First-principles data

DFT-PBE gives Au2 Co1 Cu3 (space group P2/m, no. 10) ((001)-plane biaxial strain: +1%, cell clamped out of plane) (remark: doubtful) a strain energy of 2.695 meV/atom.
PBE+D3(BJ) predicts that TiMoS4 (space group P-6m2) (on the lattice of WMoS4) has a bulk modulus K of 57 GPa.
DFT-PBEsol predicts that CuAlTi2O6 (space group R3) (-1.5% biaxial strain in the (0001) plane) (remark: doubtful: two programs disagree under PBEsol) has a directionally averaged hole effective mass (harmonic mean) of 3.701 m0.
LDA (VWN) gives Al1 O3 Y1 (space group R-3c, no. 167) ((0001)-plane biaxial strain: +3%, cell clamped out of plane) a calculated Eg (direct) of 4.562 eV.
DFT-r2SCAN predicts that Hf3 O8 Ti1 (space group P4/mmm, no. 123) (lattice fixed to that of Hf3ZrO8) has a calculated band gap of 1.67 eV.
SevenNet-l3i5 (machine-learned potential) predicts that Ga3 In2 N5 (space group R3m, no. 160) has an elastic stiffness c44 of 54.16 GPa.
optB88-vdW predicts that Cd1 O2 Sn1 (space group P21/m, no. 11) has a directionally averaged hole effective mass (harmonic mean) of 0.948 m0.
DFT-PBE gives Ni3Pd (space group Fm-3m) (at 2 GPa) (remark: without LO-TO splitting) a highest phonon wavenumber at q = 0 (without LO–TO splitting) of 231 cm-1.